Calculated properties

K₂SbBr₅ (C2) / LDA / effective mass of electrons 0.52 mₑ
ordered K₀.₅Na₀.₅ZrO₃ (Cm) / r²SCAN / effective mass of electrons 1.24 mₑ